{"formula": "Ru5PdGa6", "sg": "Immm", "xc": "HSE12s", "DOS within ~0.4 eV of E_F [states/eV per atom]": 0.304}
{"formula": "MgPd2Cu", "sg": "P4/mmm", "case": "neutral B interstitial (B_i), 32-atom cell", "xc": "PBEsol", "DOS within ~0.4 eV of E_F [states/eV per atom]": 0.261}
{"formula": "Pt3Al", "sg": "P4/mbm", "case": "Ga substituting for Pt (site 2 of 3), 1 in 24", "xc": "OFR2", "DOS within ~0.4 eV of E_F [states/eV per atom]": 0.438}
{"formula": "Y2PdAu3Ga4", "sg": "P-4m2", "case": "neutral Ga vacancy (V_Ga) (site 3 of 3), 30-atom cell", "xc": "PBEsol", "DOS within ~0.4 eV of E_F [states/eV per atom]": 0.471}
{"formula": "YW4O12", "sg": "I4/mmm", "xc": "rMS-RPBEl", "DOS within ~0.4 eV of E_F [states/eV per atom]": 0.206}
{"formula": "Sc4GaTe2Se", "sg": "P2/m", "case": "neutral Te interstitial (Te_i), 32-atom cell", "xc": "HSE06", "remark": "doubtful: a label or description may not fit the structure that was computed", "DOS within ~0.4 eV of E_F [states/eV per atom]": 0.353}
{"formula": "Mg3LaRh8", "sg": "Cm", "case": "neutral Rh vacancy (site 2 of 4), 36-atom cell", "xc": "r²SCAN+SOC", "DOS within ~0.4 eV of E_F [states/eV per atom]": 0.828}
{"formula": "Ti3Se4", "sg": "P63/m", "xc": "LDA", "DOS within ~0.4 eV of E_F [states/eV per atom]": 0.532}
{"formula": "Cd2ZnNAs", "sg": "P21/m", "xc": "WC", "DOS within ~0.4 eV of E_F [states/eV per atom]": 0.175}
{"formula": "LaRh2NiGa4", "sg": "R-3m", "case": "neutral Ga vacancy (V_Ga) (13-fold site), 32-atom cell", "xc": "SG4", "DOS within ~0.4 eV of E_F [states/eV per atom]": 0.468}
{"formula": "Zr4NbAu3", "sg": "P4/mmm", "case": "Nb-site Sc (Sc_Nb), 1 in 4", "xc": "r2SCAN", "DOS within ~0.4 eV of E_F [states/eV per atom]": 1.120}
{"formula": "Bi2CuO4", "sg": "P4/ncc", "case": "Mo substituting for Bi, 1 in 8", "xc": "PBEsol", "remark": "not the ground state", "DOS within ~0.4 eV of E_F [states/eV per atom]": 0.199, "spin polarization ratio near the Fermi energy [%]": -28.79, "total magnetic moment per cell [μ_B]": 1, "largest on-site spin moment [μ_B]": 0.329}